- wurtzite GaN [P63mc], Fe on Ga's site next to Li on Ga's site, charge -1, spin 3, about Cs symmetry, nucleus: Ga with 4 N at 1.92 to 1.95 Å, 5.23 Å from the atom with the most spin: r2SCAN on HSE06 geometries (remark: a state with opposed spins is lower; not HSE06's ground state) nuclear quadrupole coupling constant (NQCC) of gallium-69 12.1 MHz, Voronoi spin population of the atom -0.005 electrons